Calculated properties

Formula	Symmetry	Case	Theory	Shortest interatomic distance to F in the bulk crystal [Å]	net charge on the fluorine atom from Löwdin population analysis, in the bulk [e]
cubic W (tungsten)	No. 229	fluorine interstitial at an edge dislocation with Burgers vector b = 1/2⟨111⟩, b = 1/2⟨111⟩, line direction ⟨112⟩, slip plane (110), defect spacing of 7.7 Å along the line	PBEsol	2.01	-0.27